Simulation summary

formula  space group  case  functional  remark  result
magnesium lanthanum indium nitride MgLa₂InN  P4/mmm  Cd_Mg defect, site fraction 1/6  DFT (PBEsol)  -  electronic DOS in a window of about ±0.4 eV centered on the Fermi energy 0.498 states/eV per atom
Sr4PtPd5P6  Immm  neutral Sr interstitial, 32-atom cell  TM  -  electronic DOS in a window of about ±0.4 eV centered on the Fermi energy 0.349 states/eV per atom
NbW₃CN₃  Cm  Sb_W defect (next to 1 C and 5 N), site fraction 1/9  r2SCAN+SOC  -  electronic DOS in a window of about ±0.4 eV centered on the Fermi energy 0.328 states/eV per atom
lutetium platinum arsenide LuPtAs  P6₃/mmc  -  HLE17  -  electronic DOS in a window of about ±0.4 eV centered on the Fermi energy 0.206 states/eV per atom
α-SnO  -  Lu_Sn defect, site fraction 1/16  rVV10  -  electronic DOS in a window of about ±0.4 eV centered on the Fermi energy 0.118 states/eV per atom
tantalum palladium selenide Ta₂PdSe₆  C2/m  S_Se defect (site 2 of 3), site fraction 1/18  HSE06+D3(BJ)  -  electronic DOS in a window of about ±0.4 eV centered on the Fermi energy 0.111 states/eV per atom
palladium vanadium telluride PdV₂Te₆  -  Ir_V defect in a sheet, site fraction 1/6  DFT-LDA  -  electronic DOS in a window of about ±0.4 eV centered on the Fermi energy 0.641 states/eV per atom; spin polarisation of the electronic states near the Fermi level -2.83 %; net spin magnetisation per cell 1.089 Bohr magnetons; maximum site-projected spin moment 0.371 Bohr magnetons
hafnium zirconium aluminum carbide Hf₂Zr₂Al₂C₅  Cm  -  DFT-LDA  -  electronic DOS in a window of about ±0.4 eV centered on the Fermi energy 0.317 states/eV per atom
Ti₃Pt₂PdZn₂Al  Amm2  neutral Pt_Zn defect, 27 atoms per supercell  hybrid DFT (HSE06)  -  electronic DOS in a window of about ±0.4 eV centered on the Fermi energy 0.506 states/eV per atom
barium manganese rhenium oxide Ba₂MnReO₆  I4/mmm  neutral V_Ba defect, 30 atoms per supercell  DFT (r2SCAN)  -  electronic DOS in a window of about ±0.4 eV centered on the Fermi energy 0.290 states/eV per atom; spin polarisation of the electronic states near the Fermi level -42.11 %; net spin magnetisation per cell 12.78 Bohr magnetons; maximum site-projected spin moment 4.327 Bohr magnetons
Sc₄SbTe₃  Cmmm  neutral Scᵢ defect, 32 atoms per supercell  r2SCAN+SOC  -  electronic DOS in a window of about ±0.4 eV centered on the Fermi energy 0.682 states/eV per atom
vanadium palladium nitride V₃PdN  R-3m  S_N defect, site fraction 1/7  DFT (r2SCAN)  -  electronic DOS in a window of about ±0.4 eV centered on the Fermi energy 0.942 states/eV per atom
Ti₂Pt₂S₃Se₅  Pm  As_S defect (site 3 of 3), site fraction 1/6  r2SCAN+D3(BJ)  -  electronic DOS in a window of about ±0.4 eV centered on the Fermi energy 0.329 states/eV per atom
lanthanum yttrium gold silicide LaYAuSi₃  Fmmm  Cu_Au defect, site fraction 1/4  HISS  -  electronic DOS in a window of about ±0.4 eV centered on the Fermi energy 0.264 states/eV per atom
Sc-Ti-Cu-Al compound ScTiCu₄Al₂  P4/mmm  Si_Al defect (14-fold site), site fraction 1/8  r2SCAN+SOC  -  electronic DOS in a window of about ±0.4 eV centered on the Fermi energy 0.292 states/eV per atom
zirconium vanadium palladium nitride Zr₂VPdN  P4/mmm  -  BEEF-vdW  doubtful: the cells may be in different spin or electronic states, so their differences needn't come from the stated change  electronic DOS in a window of about ±0.4 eV centered on the Fermi energy 0.893 states/eV per atom
Ti-Ru-Ni compound Ti₄RuNi₃  P4/mmm  Co_Ni defect (site 2 of 3), site fraction 1/12  AM05  -  electronic DOS in a window of about ±0.4 eV centered on the Fermi energy 1.214 states/eV per atom; spin polarisation of the electronic states near the Fermi level 0.60 %; net spin magnetisation per cell 0.582 Bohr magnetons; maximum site-projected spin moment 0.529 Bohr magnetons
Sr2CaAu  Cmcm  Y substituting for Ca, 1 in 6  hybrid DFT (HSE06)  -  electronic DOS in a window of about ±0.4 eV centered on the Fermi energy 0.818 states/eV per atom
Pt-In compound Pt₃In₂  P6₃/mmc  Sn_In defect (site 1 of 3), site fraction 1/16  r2SCAN+rVV10  -  electronic DOS in a window of about ±0.4 eV centered on the Fermi energy 0.207 states/eV per atom
Y₄SbBi₃  P2/c  As_Bi defect (site 3 of 3), site fraction 1/12  hybrid DFT (HSE06)  doubtful  electronic DOS in a window of about ±0.4 eV centered on the Fermi energy 0.092 states/eV per atom
Y-Au-Sn compound Y₆Au₅Sn  Cmmm  neutral Sn_Au defect (site 2 of 3), 36 atoms per supercell  optPBE-vdW  -  electronic DOS in a window of about ±0.4 eV centered on the Fermi energy 0.790 states/eV per atom
strontium indium oxide Sr₃InO  Pm-3m  -  DFT (PBEsol)  doubtful: the average over energy may be far from the value at the Fermi level itself, and can even change the other way  electronic DOS in a window of about ±0.4 eV centered on the Fermi energy 0.689 states/eV per atom
tantalum ruthenium boride TaRu₃B  Pm-3m  -  DFT (r2SCAN)  -  electronic DOS in a window of about ±0.4 eV centered on the Fermi energy 0.285 states/eV per atom
Zr-Ga compound Zr₂Ga  I4/mcm  -  DFT-LDA  -  electronic DOS in a window of about ±0.4 eV centered on the Fermi energy 1.106 states/eV per atom